First-principles data

DFT-LDA gives Ag₅InSnSb [#25] (+3% biaxial strain in the (001) plane) a mean atomic volume of 19.2 Å3/atom.
PET-OMAD-S (machine-learned potential) gives Sc3AlN4 [Pm] a mean atomic volume of 12.4 Å3/atom.